When beta-barium aluminum pentafluoride is calculated with DFT (r2SCAN), the shear modulus is 24 GPa and the Young's modulus E is 61 GPa.
When Mg2InIrTeO8 [C2, No. 5] is calculated with DFT (r2SCAN), the shear modulus is 58 GPa and the Young's modulus E is 150 GPa.
We ran r2SCAN+U on Lu3TiO6 [R-3, No. 148] and found that its shear modulus is 58 GPa and its Young's modulus E is 157 GPa.
When Ni4Pt4Cu6Sb5 [I-4, No. 82] is calculated with DFT (r2SCAN), the shear modulus is 33 GPa and the Young's modulus E is 90 GPa.
We ran DFT (r2SCAN) on Mg2Pd2In [P4/mbm] and found that its shear modulus is 27 GPa and its Young's modulus E is 72 GPa.
We ran DFT (r2SCAN) on Si2C (disilicon carbide) [I-42d, No. 122] and found that its shear modulus is 96 GPa and its Young's modulus E is 234 GPa.
When FeTaO4 (iron orthotantalate) [P-421m, No. 113] is calculated with DFT (r2SCAN), the shear modulus is 106 GPa and the Young's modulus E is 275 GPa.
We ran r2SCAN+U on Rb2CoTe3O12 [R-3m, No. 166] and found that its shear modulus is 86 GPa and its Young's modulus E is 210 GPa.
We ran DFT (r2SCAN) on PdIn2 [Fm-3m] and found that its shear modulus is 27 GPa and its Young's modulus E is 73 GPa.
When Zr7Sn2C6 [P-3m1, No. 164] is calculated with DFT (r2SCAN), the shear modulus is 111 GPa and the Young's modulus E is 274 GPa.
We ran DFT (r2SCAN) on Zr3TaN4 [Pm-3m] and found that its shear modulus is 155 GPa and its Young's modulus E is 394 GPa.
When ordered In0.5Al0.5Se [C2/c, No. 15] is calculated with r2SCAN+rVV10, the shear modulus is 7 GPa and the Young's modulus E is 19 GPa.
When Zr2MoSi2 [P4/mbm] is calculated with DFT (r2SCAN), the shear modulus is 110 GPa and the Young's modulus E is 272 GPa.
We ran r2SCAN+U on Ba5V5O14 [P-3m1] and found that its shear modulus is 41 GPa and its Young's modulus E is 108 GPa.
We ran DFT (r2SCAN) on Ni8Zn3GeSi12 [P1, No. 1] and found that its shear modulus is 57 GPa and its Young's modulus E is 153 GPa.
When Ca2BN2H [Pnma] is calculated with DFT (r2SCAN), the shear modulus is 36 GPa and the Young's modulus E is 93 GPa.
We ran r2SCAN+rVV10 on thoreaulite (SnTa2O6) and found that its shear modulus is 74 GPa and its Young's modulus E is 185 GPa.
We ran DFT (r2SCAN) on ordered Hf0.375Zr0.625N [R-3m, No. 166] and found that its shear modulus is 161 GPa and its Young's modulus E is 403 GPa.
When Y4NiAu3Pb4 [P-43m, No. 215] is calculated with DFT (r2SCAN), the shear modulus is 37 GPa and the Young's modulus E is 97 GPa.
We ran DFT (r2SCAN) on Rb3Sc8S12 [P-3m1, No. 164] and found that its shear modulus is 35 GPa and its Young's modulus E is 86 GPa.
We ran r2SCAN+rVV10 on LiLa3SnTe3 [P21/m] and found that its shear modulus is 20 GPa and its Young's modulus E is 51 GPa.
We ran DFT (r2SCAN) on NpOTe [P4/nmm] and found that its shear modulus is 27 GPa and its Young's modulus E is 63 GPa.
When BaZn2Ga2N4 [P42/m] is calculated with DFT (PBEsol), the shear modulus is 69 GPa and the Young's modulus E is 178 GPa.
When half-Heusler TiPtGe is calculated with r2SCAN+rVV10, the shear modulus is 68 GPa and the Young's modulus E is 181 GPa.